Calculated properties

crystal, space group, theory, result
Ag(111)-supported Ag3Pd at a temperature of 25 °C, -, RPBE energies in a Boltzmann average over cells with 0 to 3 CO, θ_CO 0.25 ML
BaInGeH, P-3m1, r2SCAN+rVV10, magnetization M 0.00 μ_B/atom
AcAlSi, C2/m, r2SCAN, calculated VBM–CBM gap 0.00 eV
CsLiO, Cmce, optB86b-vdW, formation energy -1.55 eV/atom